DFT results

| crystal | symmetry | system | method | remark | result |
|---|---|---|---|---|---|
| 4H-SiC | P63mc | B on Si's site next to Sc on Si's site, 4H polytype, charge -1, spin 1/2, on the hexagonal site of Si and the quasi-cubic site of Si, about Cs symmetry, nucleus: Si with 4 C at 1.87 to 1.90 Å, 1.88 Å from the atom with the most spin, mean of 2 alike | r2SCAN on HSE06 geometries | - | N↑ − N↓ in the atom's Voronoi cell 0.000 electrons |
| HfSiO4 (hafnium silicate) | I4_1/amd, No. 141 | V_Si–Ti_Hf pair, charge -1, spin 1/2, about C2v symmetry, nucleus: Ti with 6 O at 1.75 to 2.37 Å, part of the defect, 3.43 Å from the atom with the most spin | DD-PBE0 on HSE06 geometries | - | N↑ − N↓ in the atom's Voronoi cell 0.000 electrons |
| low quartz (silica) | - | P_Si–Hf_Si pair, charge 0, spin 1/2, about C1 symmetry, nucleus: P with 4 O at 1.58 to 1.73 Å, part of the defect and with the most spin | DD-PBE0 on HSE06 geometries | this charge is never the stable one | N↑ − N↓ in the atom's Voronoi cell 0.561 electrons |
| cubic Y2O3 | Ia-3 | F on O's site next to a vacancy of O, charge 0, spin 1/2, about C1 symmetry, nucleus: F with 4 Y at 2.33 to 2.58 Å, part of the defect, 2.58 Å from the atom with the most spin | PBEsol on HSE06 geometries | - | N↑ − N↓ in the atom's Voronoi cell 0.039 electrons |
| monoclinic ZrO2 | P21/c | Ta on Zr's site next to interstitial H, charge -1, spin 1/2, about C1 symmetry, nucleus: Ta with 1 H at 1.81 Å and 7 O at 2.07 to 2.32 Å, part of the defect and with the most spin | PBEsol on HSE06 geometries | - | N↑ − N↓ in the atom's Voronoi cell 0.486 electrons |
| zinc-blende GaP | F-43m | Tc on Ga's site, charge -1, spin 1/2, about C3v symmetry, nucleus: P with 1 Tc at 2.29 Å and 3 Ga at 2.34 to 2.37 Å, 2.29 Å from the atom with the most spin, mean of 3 alike | PBEsol on HSE06 geometries | - | N↑ − N↓ in the atom's Voronoi cell 0.033 electrons |
| diamond cubic Si | Fd-3m | Bi on Si's site next to interstitial Si, charge 0, spin 1/2, about Cs symmetry, nucleus: Si with 4 Si at 2.33 to 2.41 Å, 3.22 Å from the atom with the most spin, mean of 2 alike | DD-PBE0 on HSE06 geometries | - | N↑ − N↓ in the atom's Voronoi cell 0.019 electrons |
| polar orthorhombic hafnium oxide | Pca2_1, No. 29 | V_O–C_O pair, charge +1, spin 1/2, on the O site with 4 Hf at a mean 2.18 Å and the O site with 4 Hf at a mean 2.18 Å, about C1 symmetry, nucleus: Hf with 6 O at 1.99 to 2.84 Å and 1 C at 2.15 Å, 2.15 Å from the atom with the most spin | DD-PBE0 on HSE06 geometries | this charge is never the stable one; the electron may be partly the host's own | N↑ − N↓ in the atom's Voronoi cell 0.005 electrons |
| ordered Hf0.5Zr0.5O2 | Pc, No. 7 | V_Zr–W_Hf pair, polar orthorhombic phase, Hf and Zr in alternate (001) planes, charge -3, spin 1/2, about C1 symmetry, nucleus: W with 7 O at 1.77 to 2.50 Å, part of the defect and with the most spin | r2SCAN on HSE06 geometries | - | N↑ − N↓ in the atom's Voronoi cell 0.743 electrons |
| zinc-blende Si0.5Ge0.5 | - | Zn_Si defect, an ordered alloy, charge 0, spin 1, about C3v symmetry, nucleus: Si with 4 Ge at 2.40 to 2.41 Å, 2.4 Å from the atom with the most spin, mean of 6 alike | PBEsol on HSE06 geometries | probably depends on the cell's size | N↑ − N↓ in the atom's Voronoi cell 0.030 electrons |
| A-type lanthanum oxide | - | Y_La–Si_La pair, charge 0, spin 1/2, about Cs symmetry, nucleus: La with 7 O at 2.35 to 2.75 Å, 6.64 Å from the atom with the most spin, mean of 2 alike | DD-PBE0 on HSE06 geometries | this charge is never the stable one | N↑ − N↓ in the atom's Voronoi cell 0.003 electrons |
| α-alumina | R-3c, No. 167 | Mn_Al defect, charge -1, spin 5/2, about C3 symmetry, nucleus: Mn with 6 O at 1.99 to 2.21 Å, part of the defect and with the most spin | r2SCAN on HSE06 geometries | - | N↑ − N↓ in the atom's Voronoi cell 4.527 electrons |
| β-Si3N4 | P63/m | Al on Si's site next to B on Si's site, charge -1, spin 1/2, about Cs symmetry, nucleus: Si with 4 N at 1.73 to 1.76 Å, 3.22 Å from the atom with the most spin, mean of 2 alike | HSE | - | N↑ − N↓ in the atom's Voronoi cell 0.000 electrons; N_d↑ − N_d↓ in the atom's PAW sphere 0.001 electrons |
| diamond-cubic Ge | Fd-3m | Co on Ge's site, at the measured lattice, charge -1, spin 1, about C3v symmetry, nucleus: Co with 4 Ge at 2.36 to 2.39 Å, part of the defect and with the most spin | PBEsol on HSE06 geometries | a mean over unlike nuclei or directions; sensitive to the k-mesh | N↑ − N↓ in the atom's Voronoi cell 1.367 electrons |
| diamond (carbon) | - | Hg_C defect, charge +1, spin 3/2, about Td symmetry, nucleus: C with 4 C at 1.49 to 1.56 Å, 1.49 Å from the atom with the most spin, mean of 12 alike | r2SCAN on HSE06 geometries | - | N↑ − N↓ in the atom's Voronoi cell 0.007 electrons |
| GaN (gallium nitride) | - | Au_Ga defect, charge -1, spin 1/2, about C3v symmetry, nucleus: Au with 4 N at 2.15 to 2.22 Å, part of the defect and with the most spin | DD-PBE0 on HSE06 geometries | - | N↑ − N↓ in the atom's Voronoi cell 0.408 electrons |